| compound | space group | case | theory | remark | result |
|---|---|---|---|---|---|
| In2GaP3 | Cmc21 | - | PET-MAD-S 1.6 (machine-learned potential) | - | lowest optical phonon at the zone centre (negative if imaginary) 51.39 cm⁻¹; mean lattice thermal conductivity at 300 K 35.91 W/(m K); mean lattice thermal conductivity at 300 K with a single isotope of each element 36.48 W/(m K) |
| aluminum telluride Al$_2$Te$_5$ | Cmc2$_1$, no. 36 | +2% isotropic strain within the (001) plane | rVV10 | - | lowest optical phonon at the zone centre (negative if imaginary) 18.71 cm⁻¹ |
| CaPtSn2Si | I4mm | - | HISS | - | lowest optical phonon at the zone centre (negative if imaginary) 83.85 cm⁻¹ |
| Ru | R-3m, no. 166 | - | rev-vdW-DF2 | - | lowest optical phonon at the zone centre (negative if imaginary) 131.0 cm⁻¹ |
| Cs3Rb5S4 | Pm | - | PBEsol | - | lowest optical phonon at the zone centre (negative if imaginary) 27.37 cm⁻¹; mean electronic relative permittivity 3.848; long-wavelength refractive index (mean over directions) 1.962 |
| intermetallic Ru$_2$PtCuAl$_4$ | C222, no. 21 | - | MACE-MPA-0 (machine-learned potential) | - | lowest optical phonon at the zone centre (negative if imaginary) 58.24 cm⁻¹ |
| montroydite (HgO) | - | under biaxial strain of +2% in the (001) plane, other dimensions fixed | HSE06+D3 | - | lowest optical phonon at the zone centre (negative if imaginary) 36.38 cm⁻¹ |
| In$_2$Ga$_3$AsBi$_4$ | R3m, no. 160 | - | PBEsol | - | lowest optical phonon at the zone centre (negative if imaginary) 19.52 cm⁻¹ |
| MoP | P-6m2 | +3% shear strain between [0001] and [11-20] | PET-MAD-S 1.6 (machine-learned potential) | - | lowest optical phonon at the zone centre (negative if imaginary) 327.1 cm⁻¹ |
| In$_3$Ga$_3$SSe$_5$ | Cm, no. 8 | +1.5% isotropic strain within the (001) plane | r²SCAN+D3(BJ) | - | lowest optical phonon at the zone centre (negative if imaginary) 46.49 cm⁻¹ |
| HfZr2SiO8 | I-42m | at 5 GPa | r2SCAN | - | lowest optical phonon at the zone centre (negative if imaginary) 134.6 cm⁻¹; mean electronic relative permittivity 4.519; long-wavelength refractive index (mean over directions) 2.126; birefringence (extraordinary less ordinary index) -0.073 |
| barium strontium calcium selenide BaSr$_2$CaSe$_4$ | Cmmm, no. 65 | +1.5% isotropic strain within the (010) plane | PBEsol | - | lowest optical phonon at the zone centre (negative if imaginary) 62.44 cm⁻¹; mean electronic relative permittivity 5.521; long-wavelength refractive index (mean over directions) 2.350 |
| intermetallic MgHfPtZn | F-43m, no. 216 | +0.75% isotropic strain within the (001) plane | r2SCAN | - | lowest optical phonon at the zone centre (negative if imaginary) 93.17 cm⁻¹ |
| titanium sulfide TiS$_2$ | P4$_2$/mnm, no. 136 | P = 2 GPa | PBEsol | - | lowest optical phonon at the zone centre (negative if imaginary) 42.59 cm⁻¹ |
| NiPSe$_3$ | C2/m, no. 12 | - | r²SCAN+rVV10 | not the ground state | lowest optical phonon at the zone centre (negative if imaginary) 80.36 cm⁻¹ |
| CsRbHOCl | P1, no. 1 | - | r²SCAN+D3(BJ) | - | lowest optical phonon at the zone centre (negative if imaginary) 27.55 cm⁻¹; mean electronic relative permittivity 2.383; long-wavelength refractive index (mean over directions) 1.544 |